Calculated properties

At the PET-OMAD-S (machine-learned potential) level, an In dopant on a Si site in Al3 Cu1 La3 Si2 [#157] (site fraction 1/6) shows a substitution energy E$_{sub}$ of 0.61 eV.
At the MACE-MPA-0 (machine-learned potential) level, Al1 Br2 Cl4 Ti1 [#2] (remark: doubtful: the cells may differ in a second way, such as a distortion that only some of them made, so their differences needn't come from the stated change) shows an enthalpy of mixing ΔH$_{mix}$ from the R$\bar{3}$ end members TiAlBr$_{6}$ and TiAlCl$_{6}$ of 11.55 meV/atom.
At the r²SCAN level, the (001) surface of Ge2 Ni1 Pd2 V1 [#11] (21.6 Å thin film) (remark: doubtful) shows a magnetization M of 0.15 μB/atom.
At the HSE level, an In dopant on a Zn site in As1 Ca1 P1 Sr1 Zn1 [#36] (site fraction 1/6) (remark: doubtful: it includes the strain energy of another functional's geometry) shows a substitution energy E$_{sub}$ of 1.44 eV.
According to GGA-PBEsol, the (101) surface of scheelite CaWO$_{4}$ (4.7 Å thin film) has an ionization potential (IP) of 7.37 eV.
At the DD-RSH-CAM level, a Se dopant on a Be site in orthorhombic BeSiN$_{2}$ [#33] (25% Se doping) shows a calculated max. energy gap near E$_{F}$ of 3.505 eV and a calculated energy separation between the highest filled and lowest empty states of 3.505 eV.
According to r²SCAN+SOC, the (010) surface of Ti2TaAl3 [Cmmm] (11.9 Å film) has a vacuum work function of 3.98 eV.
According to AM05, the (11$\bar{2}$0) surface of Ag1 K2 Rb3 Sb2 [#166] (9.1 Å thin film) (remark: doubtful: it includes the strain energy of another functional's geometry) has a surface formation energy of 0.36 J/m².
According to GGA-PBEsol, a Pb dopant on an In site (site 1 of 2) in Ba1 In2 O4 [#11] (site fraction 1/8) has a substitution energy E$_{sub}$ of 2.10 eV.
According to r²SCAN, the (100) surface of Hf1 N4 Sc5 [#12] (13.4 Å thin film) has a vacuum work function of 2.55 eV.
According to GGA-PBEsol, a Ru dopant on a Rh site (next to 6 Co and 6 Rh) in Co3 Rh2 [#187] (8.33% Ru doping) has an electronic DOS in a window of about ±0.4 eV centered on the Fermi energy of 1.245 states/eV per atom, a degree of spin polarisation around E$_{F}$ of -11.46 %, a net magnetic moment of the simulation cell (spin only) of 29.78 μB and a largest on-site spin moment of 1.664 μB.
According to GGA-PBEsol, the (110) surface of Cd1 Li2 Tl1 [#216] (7.1 Å thin film) has a surface formation energy of 0.72 J/m².
At the PBEsol+DMFT level, the (010) surface of Mg1 Rh1 Si2 [#63] (4.5 Å thin film) shows a long-time d-shell moment in the paramagnet (maximum over sites) of 0.028 μB, a largest instantaneous d-electron local moment of 1.117 μB and a quasi-particle mass in units of the bare band mass of 1.027.
According to TM, Se substituting for As (next to 2 Al and 2 B) in Al2BAs3 [Imm2] (1 in 27) has a net magnetic moment of the simulation cell (spin only) of 0.940 μB and a largest on-site spin moment of 0.228 μB.
According to PBEsol+DMFT, Ag2 I4 Mn1 [#111] has a long-time d-shell moment in the paramagnet (maximum over sites) of 4.851 μB and a largest instantaneous d-electron local moment of 4.867 μB.
According to GGA-PBEsol, As1 Ba1 Ni1 P1 V1 [#20] has a magnetization M of 0.20 μB/atom.
At the r²SCAN level, a Co dopant on a Mg site in cubic Mg$_{2}$Ge (site fraction 1/32) shows a substitution energy E$_{sub}$ of 1.75 eV.
At the GGA-PBEsol level, Ti3Rh6FeCo2 [C2/m] (remark: not the ground state) shows a magnetization M of 0.21 μB/atom.
According to GGA-PBEsol, the neutral O interstitial in Cu2 Rh3 Y1 [#191] (vs. pure elements, 36 atoms/cell) has an energy of formation of -1.96 eV.
At the LDA level, CsMgZn3As3 [Pmm2] shows a directionally averaged hole effective mass (harmonic mean) of 0.243 mₑ.
At the r²SCAN+D3(BJ) level, an ultrathin sheet of As1 Sb1 Te3 [#12] (thickness of 2 layers) shows a calculated minimum direct band gap of 0.534 eV.
According to GGA-PBEsol, a neutral Hf vacancy in HfTiMo2N2 [Pm] (24-atom cell, from the pure elements) has an energy of formation of 2.78 eV.
At the HSE level, Cu2 I4 Mg1 [#121] shows a G$_{H}$ of 9.14 GPa, a Hill Young's modulus E$_{H}$ of 23.84 GPa, a C$_{11}$ of 28.91 GPa, a C$_{12}$ of 18.08 GPa, a C$_{13}$ of 16.05 GPa and a C$_{33}$ of 25.54 GPa.
According to r²SCAN, Cs2Pt2NiSe4 [Fmmm] has a m$_{e}$* of 1.68 mₑ.